Simulation summary

rhombohedral TiSiC2 (space group R3m), -1% biaxial strain in the (0001) plane by PET-MAD-S 1.6+D3(BJ) (machine-learned potential) => strain energy 3.238 meV/atom, mean in-plane normal stress in the tension-positive convention -4.519 GPa
hexagonal TaCu (space group P-6m2) by DFT-LDA => formation enthalpy 0.3 eV per atom